First-principles data

At the the learned potential PET-MAD, at its own relaxed structure and not DFT's level, Pd3B2 in Pm, monoclinic shows a volume after relaxation with a machine learning potential of 12.29 Å3/atom, a MLIP formation energy (MLIP-relaxed structures) of -0.085 eV/atom and an energy relative to competing phases from a machine-learning potential at its own optimized geometries of 165 meV atom⁻¹.
According to r2SCAN meta-GGA, NiPdSi in Pnma, orthorhombic has a ρ of 8.59 g cm⁻³, an energy relative to competing phases of 22 meV atom⁻¹, a cohesive energy (E_coh) of 5.10 eV/atom and a total DOS at the Fermi energy of 0.20 per eV per atom.
At the r2SCAN meta-GGA level, Ni6Zn5Al in P2/m, monoclinic shows an E_f of -0.33 eV/atom.
According to r2SCAN meta-GGA, FeCuC in P3m1, trigonal has an E_f of 0.12 eV/atom.
According to HSE06 fit to orders, SrFe8In4V2O24 in P-3m1 (transition: either) has a HSE06 Weiss constant from a fit to ordered spin states of -1011 K.
At the r2SCAN+rVV10 level, SiAs4Te7 in P-3m1 shows an E_f of 0.04 eV/atom.
According to r2SCAN meta-GGA, YMn2Al2 in I4/mmm, tetragonal has an E_f of -0.29 eV/atom.
According to r2SCAN meta-GGA, RaMn2N2 in I4/mmm, tetragonal has a bulk modulus of 90 GPa.
According to r2SCAN+rVV10, ZnFeAl2Te6 in P1, triclinic (non-spin-polarized) has an E_f of -0.17 eV/atom.
At the PBEsol+DMFT at 600 K with a fixed double counting, paramagnetic level, cobalt digermanide in Cmce, orthorhombic (double counting: fixed, bands: pbesol, kelvin: 600) shows a band gap of the paramagnetic state from DMFT of 0.0 eV, a mass enhancement m*/m from DFT+DMFT of 1.20, a DMFT Sommerfeld coefficient Cel/T per formula unit of 3.3 mJ/(mol K²), a largest PM-state long-lived site magnetic moment along one axis calculated with DMFT of 0.10 μ_B and a largest instantaneous local magnetic moment along one axis from DMFT of 1.35 μ_B. As measured, CoGe2 (phase not stated) has a band gap of 0 eV (metallic, no gap).
At the r2SCAN meta-GGA level, MgPd3 in P6_3/mmc, hexagonal shows a computed bandgap energy of 0.00 eV.
According to r2SCAN+U, SrCa3Cr4O8 in P4/mmm, tetragonal has a cell volume per atom of 12.5 Å3/atom.
According to r2SCAN+U, HfV4O6 in C2/m, monoclinic has a ρ of 6.53 g cm⁻³ and an energy relative to competing phases of 58 meV atom⁻¹.
At the r2SCAN+rVV10 level, Ga2O2(SeO3) in P1, triclinic shows a magnetization M of 0.00 Bohr magnetons per atom.
At the r2SCAN meta-GGA level, Ba4CuN3 in P2/m, monoclinic shows a magnetization M of 0.01 Bohr magnetons per atom.
At the r2SCAN+rVV10 level, BiSc2F3 in C2/m shows a cell volume per atom of 17.1 Å3/atom.